Simulation summary

Q: What does r²SCAN+rVV10 give for a single Cu adatom on Al(111) with Zr in a quarter of its top layer (remark: the added element's arrangement is assumed)?
A: The shortest distance to an Al atom at the transition state of the lowest-barrier hop is 2.37 Å, the transition-state height above the clean surface's topmost atom, for the lowest-barrier hop is 1.68 Å and the magnitude of the adatom's Hirshfeld magnetic moment (spin only) at the easiest hop's transition state is 0.00 μ_B.